DFT results

HSE predicts that the Σ13 (320)[001] symmetric tilt grain boundary in diamond-cubic C (remark: from thin grains and few k-points, so it can be tenths of an eV off) has a calculated Eg of 4.79 eV, a highest occupied eigenvalue relative to the bulk VBM of -0.09 eV and a lowest unoccupied level minus the bulk CBM of -0.66 eV.
r²SCAN gives an ordered alloy with scandium at a site fraction x = 1/4 on the aluminum sublattice of AlN in P6_3mc (wurtzite, charge-neutral Al3ScN4 supercell, space group P3m1, Sc occupying entire (0001) planes, uniaxial tension along [0001], other stress components relaxed) (remark: on a k-mesh that may miss the band edges) a calculated E_LUMO − E_HOMO at tensile strain ε = 0% (0 in case of carrier doping by the impurity) of 3.43 eV, a calculated E_LUMO − E_HOMO at tensile strain ε = 1% (0 in case of carrier doping by the impurity) of 3.39 eV, a calculated E_LUMO − E_HOMO at tensile strain ε = 2.5% (0 in case of carrier doping by the impurity) of 3.33 eV, a calculated E_LUMO − E_HOMO at tensile strain ε = 5% (0 in case of carrier doping by the impurity) of 3.23 eV, a calculated E_LUMO − E_HOMO at tensile strain ε = 7.5% (0 in case of carrier doping by the impurity) of 3.02 eV and a calculated E_LUMO − E_HOMO at tensile strain ε = 10% (0 in case of carrier doping by the impurity) of 2.74 eV.
HSE gives the (-211)-oriented twin boundary within monoclinic HfO2 (remark: from thin grains and few k-points, so it can be tenths of an eV off; the two grains' band edges are offset, which narrows the gap) a calculated Eg of 5.52 eV, a highest occupied eigenvalue relative to the bulk VBM of 0.15 eV and a lowest unoccupied level minus the bulk CBM of 0.15 eV.
HSE06 on r2SCAN geometries predicts that MgO in Fm-3m (shear plane (110), shear direction [001], remaining stresses zero) (remark: past the first instability in r2SCAN; on a coarse k-mesh that may miss the band edges) has a bandgap at the r2SCAN peak stress of 4.05 eV.
HSE06 on r2SCAN geometries gives Ga2O3 in C2/m (β-gallia-type structure, axes b < c < a, β = 104°, in hydrostatic tension) (remark: past the first instability in r2SCAN; on a coarse k-mesh that may miss the band edges) a bandgap at the r2SCAN peak stress of 2.99 eV.
HSE predicts that the Σ11 (995)/(-3 -3 13)[1-10] asymmetric tilt grain boundary in diamond-cubic Si (remark: from thin grains and few k-points, so it can be tenths of an eV off) has a calculated Eg of 1.20 eV, a highest occupied eigenvalue relative to the bulk VBM of -0.05 eV and a lowest unoccupied level minus the bulk CBM of 0.04 eV.
r²SCAN predicts that an ordered alloy with carbon at a site fraction x = 1/8 on the gallium sublattice of AsGa in F-43m (neutral Ga7CAs8 supercell, space group F-43m, (111)[11-2] shear, all other stress components relaxed) (remark: on a coarse k-mesh that may miss the band edges) has a band gap at the r2SCAN peak stress (highest occupied to lowest unoccupied level, zero if the solute adds carriers) of 0.00 eV.
r²SCAN gives OZn in P6_3mc (WZ, (0001)[2-1-10] shear loading, other σ_ij = 0) (remark: on a k-mesh that may miss the band edges) a calculated E_g at 31.5% strain in shear of 1.15 eV.
r²SCAN gives brittle cleavage parallel to the (210) crystallographic plane of ClNa in Fm-3m (cleaved between atomic layers 1.25 Å apart, each surface terminated by both Na and Cl) (remark: on a k-mesh that may miss the band edges) a calculated band gap at a rigid opening of 1.05 Å of 5.53 eV, a calculated band gap at a rigid opening of 1.4 Å of 5.39 eV, a calculated band gap at a rigid opening of 1.9 Å of 5.24 eV, a calculated band gap at a rigid opening of 2.6 Å of 5.16 eV and a calculated band gap at a rigid opening of 3.6 Å of 5.19 eV.
HSE06 on r2SCAN geometries gives GaN in P63mc (wurtzite structure, in compression along [2-1-10], other stresses relaxed) (remark: past the first instability in r2SCAN; on a coarse k-mesh that may miss the band edges) a bandgap at the r2SCAN peak stress of 0.00 eV.
r²SCAN predicts that CaF2 in Fm-3m (CaF2-type, under uniaxial tensile stress along [100]) (remark: on a k-mesh that may miss the band edges; past the first instability in r2SCAN) has a calculated band gap at 27.5% tensile strain of 5.04 eV, a calculated band gap at 30% tensile strain of 4.76 eV, a calculated band gap at 32.5% tensile strain of 4.49 eV, a calculated band gap at 35% tensile strain of 4.22 eV, a calculated band gap at 37.5% tensile strain of 3.96 eV and a calculated band gap at 40% tensile strain of 3.71 eV.
HSE06 on r2SCAN geometries predicts that LiO3Ta in R3c (LiNbO3-type, uniaxial compression along [2-1-10], other stress components relaxed) (remark: on a coarse k-mesh that may miss the band edges) has a bandgap at the r2SCAN peak stress of 4.84 eV.
HSE gives free-standing monolayer WS2 (2H) under 4% biaxial tension a calculated energy band gap of 1.38 eV.
r²SCAN gives Al2O3 in R-3c (α-Al2O3 structure type, shear plane (11-20), shear direction [1-100], other σ_ij = 0) (remark: on a k-mesh that may miss the band edges; past the first instability in r2SCAN) a calculated E_g at 17.5% strain in shear of 6.19 eV, a calculated E_g at 19.2% strain in shear of 6.06 eV and a calculated E_g at 21% strain in shear of 5.93 eV.
HSE06 on r2SCAN geometries predicts that Si3N4 in P63/m (β-Si3N4-type structure, in biaxial tension in (10-10), equal strains in the plane, free along its normal) (remark: on a coarse k-mesh that may miss the band edges) has a bandgap at the r2SCAN peak stress of 3.00 eV.
HSE06 on r2SCAN geometries predicts that LiNbO3 in R3c (LiNbO3-type structure, in shear on (0001) along [1-100], other stresses relaxed) (remark: on a coarse k-mesh that may miss the band edges) has a bandgap at the r2SCAN peak stress of 4.81 eV.
r²SCAN gives the Σ9 (771)/(-5-57)[1-10] asymmetric tilt grain boundary in diamond-cubic Ge (remark: from thin grains and few k-points, so it can be tenths of an eV off; the two grains' band edges are offset, which narrows the gap; a lower structure may exist) a calculated Eg of 0.39 eV.
rev-vdW-DF2 gives free-standing monolayer antimonene (buckled honeycomb) a calculated energy band gap of 1.22 eV.
HSE06 on r2SCAN geometries predicts that InP in F-43m (shear plane (001), shear direction [100], remaining stresses zero) (remark: on a coarse k-mesh that may miss the band edges) has a bandgap at the r2SCAN peak stress of 0.00 eV.
HSE06 on r2SCAN geometries predicts that SiC in P63mc (4H polytype, in shear on (10-11) along [-12-10], other stresses relaxed) (remark: on a coarse k-mesh that may miss the band edges) has a bandgap at the r2SCAN peak stress of 0.00 eV.
HSE predicts that the (211) twin boundary in rutile TiO2 (remark: from thin grains and few k-points, so it can be tenths of an eV off; may depend on the cell's size) has a calculated Eg of 3.56 eV, a highest occupied eigenvalue relative to the bulk VBM of -0.07 eV and a lowest unoccupied level minus the bulk CBM of 0.09 eV.
r²SCAN gives SrTiO3 in Pm-3m (cubic perovskite structure, in shear on (001) along [110], other stresses relaxed) (remark: in r2SCAN the structure is unstable, or nearly so, even before it's strained; on a k-mesh that may miss the band edges) a calculated E_g at 0% strain in shear of 2.25 eV, a calculated E_g at 1.4% strain in shear of 2.22 eV, a calculated E_g at 3.5% strain in shear of 2.16 eV, a calculated E_g at 7% strain in shear of 2.04 eV, a calculated E_g at 10.5% strain in shear of 1.90 eV and a calculated E_g at 14% strain in shear of 1.74 eV.
HSE predicts that free-standing monolayer GeSe (puckered) has a calculated energy band gap of 1.91 eV.
G₀W₀@r2SCAN predicts that free-standing monolayer PdSe2 (pentagonal) has a calculated energy band gap of 2.54 eV.
r²SCAN gives brittle cleavage parallel to the (110) crystallographic plane of BaF2 in Fm-3m (CaF2-type, interlayer spacing of 2.19 Å at the cleavage plane, mixed Ba–F termination on both faces) (remark: on a k-mesh that may miss the band edges) a calculated band gap at a rigid opening of 0.15 Å of 7.35 eV, a calculated band gap at a rigid opening of 0.3 Å of 7.23 eV, a calculated band gap at a rigid opening of 0.45 Å of 7.11 eV, a calculated band gap at a rigid opening of 0.55 Å of 7.03 eV, a calculated band gap at a rigid opening of 0.6 Å of 6.99 eV and a calculated band gap at a rigid opening of 0.8 Å of 6.83 eV.
r²SCAN predicts that SiO2 in P3121 (α-quartz structure, in shear on (11-20) along [0001], other stresses relaxed) (remark: the indices depend on the axes' setting, which may be turned 180° about c from the usual one; on a k-mesh that may miss the band edges) has a calculated E_g at 10.1% strain in shear of 6.32 eV and a calculated E_g at 10.5% strain in shear of 6.32 eV.
dielectric-dependent range-separated hybrid r2SCAN gives free-standing monolayer 1T-PtS2 a calculated energy band gap of 3.16 eV.